With DLPNO-CCSD(T)/CBS//B3LYP-D4 plus ωB97M-V/SMD solvation with no outer waters, we obtain for the binding of C<sub>3</sub>H<sub>2</sub>O<sub>4</sub>²⁻ to [Au(C<sub>3</sub>H<sub>3</sub>O<sub>4</sub>)(OH)(H<sub>2</sub>O)<sub>2</sub>]⁺ in water to give [Au(C<sub>3</sub>H<sub>2</sub>O<sub>4</sub>)<sub>2</sub>]⁻ and 3 H<sub>2</sub>O (ligand, in any protonation state: malonate) (remark: the same calculation in ωB97M-V/SMD missed its lab check; the method's mean absolute error on like measurements is 9.5 log units) a log K for binding at 25 °C of 30.9.
Calculations on the aqueous equilibrium [Cr(H2PO4)(H2O)5]²⁺ + H2PO4⁻ ⇌ [Cr(H2PO4)2(H2O)4]⁺ + H2O (ligand, in any protonation state: phosphate) with PBE0-D3(BJ)/SMD//B3LYP-D4 with 12 explicit outer waters (remark: the same calculation in ωB97M-V/SMD missed its lab check; the method's mean absolute error on like measurements is 3.3 log units) yield a log K for binding at 25 °C of 2.5.
With ωB97M-V/SMD//B3LYP-D4 with no outer waters, we obtain for the reaction [Co(H<sub>2</sub>O)<sub>6</sub>]²⁺ + C<sub>7</sub>H<sub>5</sub>O<sub>2</sub>⁻ ⇌ [Co(C<sub>7</sub>H<sub>5</sub>O<sub>2</sub>)(H<sub>2</sub>O)<sub>5</sub>]⁺ + H<sub>2</sub>O in aqueous solution (ligand, in any protonation state: benzoate) (remark: this method missed its lab check; the method's mean absolute error on like measurements is 9.3 log units) a log K for binding at 25 °C of 6.4 and a standard Gibbs free energy change for the reaction at 25 °C of -36.6 kJ mol⁻¹.
With PBE0-D3(BJ)/SMD//B3LYP-D4 with 12 explicit outer waters, we obtain for the aqueous equilibrium [Co(CH2N5)(H2O)5]²⁺ + CH2N5⁻ ⇌ [Co(CH2N5)(CH3N5)(OH)(H2O)3]⁺ + H2O (ligand, in any protonation state: 5-aminotetrazolate) (remark: the same calculation in ωB97M-V/SMD missed its lab check; the method's mean absolute error on like measurements is 3.3 log units; a ligand is largely a radical, so the oxidation state is only formal) a log K for binding at 25 °C of 1.0.
Calculations on the formation of [Mn(CH<sub>2</sub>N<sub>5</sub>)<sub>2</sub>(H<sub>2</sub>O)<sub>4</sub>] from [Mn(CH<sub>2</sub>N<sub>5</sub>)(H<sub>2</sub>O)<sub>5</sub>]⁺ and CH<sub>2</sub>N<sub>5</sub>⁻ in aqueous solution with loss of H<sub>2</sub>O (ligand, in any protonation state: 5-aminotetrazolate) with ωB97M-V/SMD//B3LYP-D4 with 12 explicit outer waters (remark: this method missed its lab check; the method's mean absolute error on like measurements is 2.5 log units) yield a log K for binding at 25 °C of 2.2 and a standard Gibbs free energy change for the reaction at 25 °C of -12.6 kJ mol⁻¹.
With r²SCAN-D4/SMD//B3LYP-D4 with 12 explicit outer waters, we obtain for the aqueous equilibrium [Ga(H2O)6]³⁺ + C8H4O4²⁻ ⇌ [Ga(C8H4O4)(H2O)4]⁺ + 2 H2O (ligand, in any protonation state: phthalate) (remark: the same calculation in ωB97M-V/SMD missed its lab check; the method's mean absolute error on like measurements is 2.9 log units) a log K for binding at 25 °C of 3.1.
With r²SCAN-D4/SMD//B3LYP-D4 with 12 explicit outer waters, we obtain for ligand substitution in water (C<sub>3</sub>H<sub>2</sub>O<sub>4</sub>²⁻ + [Ti(H<sub>2</sub>O)<sub>6</sub>]³⁺ ⇌ [Ti(C<sub>3</sub>H<sub>2</sub>O<sub>4</sub>)(H<sub>2</sub>O)<sub>4</sub>]⁺ + 2 H<sub>2</sub>O) (ligand, in any protonation state: malonate) (remark: the same calculation in ωB97M-V/SMD missed its lab check; the method's mean absolute error on like measurements is 2.9 log units) a log K for binding at 25 °C of 10.7.
Calculations on the ligand substitution [Pb(C<sub>2</sub>H<sub>3</sub>N<sub>3</sub>)(H<sub>2</sub>O)<sub>5</sub>]²⁺ + C<sub>2</sub>H<sub>3</sub>N<sub>3</sub> ⇄ [Pb(C<sub>2</sub>H<sub>3</sub>N<sub>3</sub>)<sub>2</sub>(H<sub>2</sub>O)<sub>3</sub>]²⁺ + 2 H<sub>2</sub>O in aqueous medium (ligand, in any protonation state: 1,2,4-triazole) with PBE0-D3(BJ)/SMD//B3LYP-D4 with 12 explicit outer waters (remark: the same calculation in ωB97M-V/SMD missed its lab check; the method's mean absolute error on like measurements is 3.3 log units) yield a log K for binding at 25 °C of 0.8.
Calculations on the formation of [Fe(C<sub>3</sub>H<sub>2</sub>O<sub>4</sub>)<sub>2</sub>(H<sub>2</sub>O)<sub>2</sub>]²⁻ from [Fe(C<sub>3</sub>H<sub>2</sub>O<sub>4</sub>)(H<sub>2</sub>O)<sub>4</sub>] and C<sub>3</sub>H<sub>2</sub>O<sub>4</sub>²⁻ with release of 2 H<sub>2</sub>O in aqueous solution (ligand, in any protonation state: malonate) with LC-ωPBE-D3(BJ)/SMD//B3LYP-D4 with no outer waters (remark: the same calculation in ωB97M-V/SMD missed its lab check; the method's mean absolute error on like measurements is 10.4 log units) yield a log K for binding at 25 °C of 10.4.
Calculations on the aqueous equilibrium [Ce(H2O)8]³⁺ + C2O4²⁻ ⇌ [Ce(C2O4)(H2O)7]⁺ + H2O (ligand, in any protonation state: oxalate) with r²SCAN-D4/SMD//B3LYP-D4 with no outer waters (remark: the same calculation in ωB97M-V/SMD missed its lab check; the method's mean absolute error on like measurements is 10.1 log units; Ce's f orbital was held fixed, which can move it by several kJ/mol) yield a log K for binding at 25 °C of 15.1.
With ωB97M-V/SMD//B3LYP-D4 with no outer waters, we obtain for the formation of [Fe(H<sub>3</sub>SiO<sub>4</sub>)<sub>2</sub>(H<sub>2</sub>O)<sub>4</sub>] from [Fe(H<sub>3</sub>SiO<sub>4</sub>)(H<sub>2</sub>O)<sub>5</sub>]⁺ and H<sub>3</sub>SiO<sub>4</sub>⁻ in aqueous solution with loss of H<sub>2</sub>O (ligand, in any protonation state: silicate) (remark: this method missed its lab check; the method's mean absolute error on like measurements is 9.3 log units) a log K for binding at 25 °C of 7.0 and a standard Gibbs free energy change for the reaction at 25 °C of -40.0 kJ mol⁻¹.
Calculations on ligand substitution in water (C<sub>4</sub>H<sub>4</sub>O<sub>6</sub>²⁻ + [Mn(H<sub>2</sub>O)<sub>6</sub>]³⁺ ⇌ [Mn(C<sub>4</sub>H<sub>4</sub>O<sub>6</sub>)(H<sub>2</sub>O)<sub>4</sub>]⁺ + 2 H<sub>2</sub>O) (ligand, in any protonation state: L-tartrate) with ωB97M-V/SMD//B3LYP-D4 with no outer waters (remark: this method missed its lab check; the method's mean absolute error on like measurements is 9.3 log units) yield a log K for binding at 25 °C of 29.6 and a standard Gibbs free energy change for the reaction at 25 °C of -168.9 kJ mol⁻¹.
With DLPNO-CCSD(T)/CBS//B3LYP-D4 plus ωB97M-V/SMD solvation with no outer waters, we obtain for the formation of [Ag(C<sub>3</sub>H<sub>4</sub>N<sub>2</sub>)<sub>2</sub>]⁺ from [Ag(C<sub>3</sub>H<sub>4</sub>N<sub>2</sub>)(H<sub>2</sub>O)<sub>3</sub>]⁺ and C<sub>3</sub>H<sub>4</sub>N<sub>2</sub> in water with loss of 3 H<sub>2</sub>O (ligand, in any protonation state: pyrazole) (remark: the same calculation in ωB97M-V/SMD missed its lab check; the method's mean absolute error on like measurements is 9.5 log units) a log K for binding at 25 °C of 8.0.
Calculations on the ligand substitution reaction [Cr(C<sub>3</sub>H<sub>4</sub>N<sub>2</sub>)(H<sub>2</sub>O)<sub>5</sub>]³⁺ + C<sub>3</sub>H<sub>4</sub>N<sub>2</sub> → [Cr(C<sub>3</sub>H<sub>4</sub>N<sub>2</sub>)<sub>2</sub>(H<sub>2</sub>O)<sub>4</sub>]³⁺ + H<sub>2</sub>O in water (ligand, in any protonation state: pyrazole) with r²SCAN-D4/SMD//B3LYP-D4 with no outer waters (remark: the same calculation in ωB97M-V/SMD missed its lab check; the method's mean absolute error on like measurements is 10.1 log units) yield a log K for binding at 25 °C of 3.8.
With r²SCAN-D4/SMD//B3LYP-D4 with 12 explicit outer waters, we obtain for the aqueous equilibrium [Ga(H2O)6]³⁺ + C7H4O3²⁻ ⇌ [Ga(C7H4O3)(H2O)4]⁺ + 2 H2O (ligand, in any protonation state: salicylate) (remark: the same calculation in ωB97M-V/SMD missed its lab check; the method's mean absolute error on like measurements is 2.9 log units) a log K for binding at 25 °C of 17.0.
Calculations on the reaction of [Sn(C<sub>2</sub>H<sub>3</sub>N<sub>3</sub>)(H<sub>2</sub>O)<sub>3</sub>]²⁺ with C<sub>2</sub>H<sub>3</sub>N<sub>3</sub> in water to give [Sn(C<sub>2</sub>H<sub>3</sub>N<sub>3</sub>)<sub>2</sub>(H<sub>2</sub>O)<sub>3</sub>]²⁺ (ligand, in any protonation state: 1,2,4-triazole) with ωB97M-V/C-PCM//B3LYP-D4 with no outer waters (remark: the same calculation in ωB97M-V/SMD missed its lab check) yield a log K for binding at 25 °C of 5.4.
With ωB97M-V/C-PCM//B3LYP-D4 with no outer waters, we obtain for the substitution of C<sub>2</sub>H<sub>2</sub>N<sub>3</sub>⁻ for H<sub>2</sub>O in aqueous [Rh(H<sub>2</sub>O)<sub>6</sub>]³⁺ to form [Rh(C<sub>2</sub>H<sub>3</sub>N<sub>3</sub>)(OH)(H<sub>2</sub>O)<sub>4</sub>]²⁺ (ligand, in any protonation state: 1,2,4-triazole) (remark: the same calculation in ωB97M-V/SMD missed its lab check) a log K for binding at 25 °C of 39.0.
Calculations on the formation of the neutral complex [Ba(C<sub>4</sub>H<sub>4</sub>O<sub>6</sub>)(H<sub>2</sub>O)<sub>6</sub>] from [Ba(H<sub>2</sub>O)<sub>9</sub>]²⁺ and C<sub>4</sub>H<sub>4</sub>O<sub>6</sub>²⁻ with release of 3 H<sub>2</sub>O in aqueous solution (ligand, in any protonation state: L-tartrate) with r²SCAN-D4/SMD//B3LYP-D4 with 12 explicit outer waters (remark: the same calculation in ωB97M-V/SMD missed its lab check; the method's mean absolute error on like measurements is 2.9 log units) yield a log K for binding at 25 °C of 5.1.
With ωB97M-V/SMD//B3LYP-D4 with 12 explicit outer waters, we obtain for [Ti(H<sub>2</sub>O)<sub>6</sub>]³⁺(aq) + C<sub>5</sub>H<sub>7</sub>O<sub>2</sub>⁻(aq) ⇌ [Ti(C<sub>5</sub>H<sub>7</sub>O<sub>2</sub>)(H<sub>2</sub>O)<sub>4</sub>]²⁺(aq) + 2 H<sub>2</sub>O (ligand, in any protonation state: acetylacetonate) (remark: this method missed its lab check; the method's mean absolute error on like measurements is 2.5 log units) a log K for binding at 25 °C of 14.3 and a standard Gibbs free energy change for the reaction at 25 °C of -81.4 kJ mol⁻¹.
Calculations on the aqueous equilibrium [Ru(SO4)(H2O)5] + SO4²⁻ ⇌ [Ru(SO4)2(H2O)4]²⁻ + H2O (ligand, in any protonation state: sulfate) with PBE0-D3(BJ)/SMD//B3LYP-D4 with 12 explicit outer waters (remark: the same calculation in ωB97M-V/SMD missed its lab check; the method's mean absolute error on like measurements is 3.3 log units) yield a log K for binding at 25 °C of 2.5.
With ωB97M-V/SMD//B3LYP-D4 with no outer waters, we obtain for the aqueous equilibrium [Mn(C3H4N2)(H2O)5]²⁺ + C3H4N2 ⇌ [Mn(C3H4N2)2(H2O)4]²⁺ + H2O (ligand, in any protonation state: imidazole) (remark: this method missed its lab check; the method's mean absolute error on like measurements is 9.3 log units) a log K for binding at 25 °C of 2.0 and a standard Gibbs free energy change for the reaction at 25 °C of -11.4 kJ mol⁻¹.